{"compound": "Al diffusion along the Σ13 (510)[001] symmetric tilt grain boundary in fcc Cu", "method": "RPBE", "remark": "the same calculation in r2SCAN missed its lab check", "segregation energy relative to the most stable site in bulk Cu (negative = favourable) [eV]": -0.09}